{"formula": "a-InGaZnO4", "case": "Ga atom (bonded to 4 O; 3.93 Å from the defect) at an O vacancy (charge +2; the missing O was bonded to 2 In and 1 Ga; nearest metals In at 2.3 Å, In at 2.5 Å, Ga at 3.0 Å, In at 3.2 Å and Ga at 3.4 Å)", "xc": "DFT-r2SCAN", "remark": "not checked against measurements; a learned potential made the glass; without the cell's charged background, about 0.2 eV higher per unit of positive charge; with the core hole its sign may differ", "initial-state Ga 1s binding-energy shift (relative to its element's mean in the defect-free film) [eV]": 0.04, "initial-state Ga 1s binding-energy shift (relative to the same atom without the defect) [eV]": 0.18}